Mg9Zr3Zn2Cu22 (Cm), close pair by HISS (remark: doubtful: it includes the strain energy of another functional's geometry) -> defect pairing energy (negative when pairing is favourable) 0.009 eV
Pd$_{8}$ON$_{15}$ (P1), long dopant–dopant distance by DFT-HSE06 (remark: doubtful: it includes the strain energy of another functional's geometry) -> defect pairing energy (negative when pairing is favourable) -0.266 eV
WTiMo2Se7S (No. 1), intermediate pair by DFT-r2SCAN (remark: doubtful: it includes the strain energy of another functional's geometry) -> defect pairing energy (negative when pairing is favourable) 0.068 eV
Bi6As2SbS11 (P1), close pair by PET-OMat-S+D3(BJ) (machine-learned potential) (remark: doubtful: the cells may differ in a second way, such as a distortion that only some of them made, so their differences needn't come from the stated change) -> defect pairing energy (negative when pairing is favourable) -1.548 eV
Ti$_{8}$AlS$_{9}$ (R3m), close dopant pair by PET-OMat-S (machine-learned potential) -> defect pairing energy (negative when pairing is favourable) -0.032 eV
Bi6S11I (P1), middle pair by r2SCAN+D3(BJ) -> defect pairing energy (negative when pairing is favourable) -1.016 eV
In3Ga21Te10Br2S12 (P3), close pair by HSE06+D3(BJ) (remark: doubtful: it includes the strain energy of another functional's geometry) -> defect pairing energy (negative when pairing is favourable) 0.150 eV
CaNb$_{11}$Au$_{4}$ (Immm), close dopant pair by r2SCAN+SOC (remark: doubtful: it includes the strain energy of another functional's geometry) -> defect pairing energy (negative when pairing is favourable) -0.435 eV
YCd$_{7}$Se$_{8}$ (Fmm2), close dopant pair by PET-OMat-S (machine-learned potential) -> defect pairing energy (negative when pairing is favourable) 0.469 eV
Bi2Si3O8Br (P1), middle pair by DFT-HSE06 (remark: doubtful: it includes the strain energy of another functional's geometry) -> defect pairing energy (negative when pairing is favourable) -4.729 eV
ZnRu$_{7}$Si$_{8}$ (I4/mmm), close dopant pair by DFT-PBEsol (remark: doubtful) -> defect pairing energy (negative when pairing is favourable) -0.256 eV
Cs4Tl2Rh2BrCl11 (Pm), middle pair by DFT-r2SCAN -> defect pairing energy (negative when pairing is favourable) -0.005 eV